Calculated properties

ScAl₂Si (Cmcm, #63) / DFT (PBEsol) / formation energy: -0.40 eV per atom
Gd3KNa2S6 (C2/m) / SevenNet-0 (machine-learned potential) / formation energy: -1.85 eV per atom
FeNbVO₆ (P1, #1) / DFT (PBEsol) / formation energy: -2.17 eV per atom
CdZn₃Se₃Te (R3m, #160) / mBEEF (remark: doubtful: it includes the strain energy of another functional's geometry) / formation energy: -0.65 eV per atom
HfZr4VN6 (P3m1) / TPSS (remark: not the ground state; doubtful: it includes the strain energy of another functional's geometry) / formation energy: -1.69 eV per atom
WRuAg₂ (I4̄m2, #119) / DFT (PBEsol) / formation energy: 0.54 eV per atom
RbAgInF₆ (C2, #5) / PBEsol+D3(BJ) (remark: doubtful: it includes the strain energy of another functional's geometry) / formation energy: -2.06 eV per atom
NaAlHfO4 (I-4) / DFT-LDA / formation energy: -3.14 eV per atom
InGa₄As₅ (I4̄m2, #119) / PET-OMat-S (machine-learned potential) / formation energy: -0.30 eV per atom
TaTiVSi₆ (Fmm2, #42) / HSE06 hybrid DFT / formation energy: -0.39 eV per atom
SrPb₂F₆ (Immm, #71) / r2SCAN+rVV10 / formation energy: -3.15 eV per atom
Ag₂Sb (C2/c, #15) / HSE06 hybrid DFT (remark: doubtful: it includes the strain energy of another functional's geometry) / formation energy: 0.08 eV per atom
BaSrZn2Ge2 (P-3m1) / rSCAN (remark: doubtful: it includes the strain energy of another functional's geometry) / formation energy: -0.59 eV per atom
YPt4CuGa2 (P4/mmm) / MS0 (remark: doubtful: it includes the strain energy of another functional's geometry) / formation energy: -0.67 eV per atom
Mg₂LuZn₄ (I4/mmm, #139) / DFT (PBEsol) / formation energy: -0.17 eV per atom
Pb₃Hg₂Se₅ (R3m, #160) / r2SCAN+rVV10 / formation energy: -0.31 eV per atom
Ta₂AlW₆Ti₃ (Imm2, #44) / DFT-LDA (remark: doubtful: it includes the strain energy of another functional's geometry) / formation energy: -0.04 eV per atom
NbTaSnSe₆ (P3m1, #156) / HSE06 hybrid DFT (remark: doubtful: it includes the strain energy of another functional's geometry) / formation energy: -0.69 eV per atom
RbCsCd₂As₂ (P3̄m1, #164) / r2SCAN+D3(BJ) (remark: doubtful: it includes the strain energy of another functional's geometry) / formation energy: -0.51 eV per atom
Ta₂VRh (P4/mmm, #123) / optB88-vdW (remark: doubtful: it includes the strain energy of another functional's geometry) / formation energy: -0.32 eV per atom
Rh2CoAl3 (P4/mmm) / DFT (PBEsol) / formation energy: -0.93 eV per atom
In₂B₃P₄As (R3m, #160) / r2SCAN+D4 (remark: doubtful: it includes the strain energy of another functional's geometry) / formation energy: -0.09 eV per atom
K₂AuH (R3̄m, #166) / HSE06 hybrid DFT / formation energy: -0.17 eV per atom
Mg2PdNi (P4/mmm) / PET-OMat-S (machine-learned potential) / formation energy: -0.42 eV per atom